Task: estimate the r2SCAN result for a Zn atom (neighbours O at 1.89, 1.95, 2.07 and 2.30 Å; H at 1.79 Å; nearest metal Ga at 2.79 Å; 1.79 Å from the defect) at interstitial H (charge 0; as H on metal; nearest metals Zn at 1.8 Å, In at 2.4 Å, Zn at 2.5 Å, In at 2.9 Å and Ga at 3.2 Å) in low-density amorphous InGaZnO4 (5.53 g/cm³) (remark: a learned potential made the glass; this form is never the stable one in HSE06).
Answer: atomic s spin population ρ_s in the PAW sphere -0.015 electrons, p-electron spin moment of the atom within its PAW sphere 0.009 electrons and atomic d spin population ρ_d within the PAW radius 0.063 electrons